{"compound": "cubic TiAg₃NaTe₄", "space_group": "P-43m, no. 215", "system": "point defect Mn_Ag, substitution level 1/12", "method": "AM05", "net spin magnetisation per cell [μ_B]": 4, "largest single-site spin moment (m_max) [μ_B]": 3.988}
{"compound": "rhombohedral ZrBi₂CaO₆", "space_group": "R3, no. 146", "system": "point defect V_Bi⁰ (site 1 of 2), 30-atom supercell", "method": "mBEEF", "net spin magnetisation per cell [μ_B]": 1, "largest single-site spin moment (m_max) [μ_B]": 0.299}
{"compound": "Cu2HgO4", "space_group": "I41/amd", "system": "neutral Hg-on-Cu antisite, 28-atom cell", "method": "r²SCAN", "net spin magnetisation per cell [μ_B]": 1, "largest single-site spin moment (m_max) [μ_B]": 0.225}
{"compound": "monoclinic Al₄Ga₃N₇", "space_group": "C2/m, no. 12", "system": "point defect V_Ga⁰ (site 2 of 2), 42-atom supercell", "method": "LDA", "remark": "doubtful: the moment doesn't fit the electron count, so bands are partly filled on this k-mesh", "net spin magnetisation per cell [μ_B]": 1.494, "largest single-site spin moment (m_max) [μ_B]": 0.136}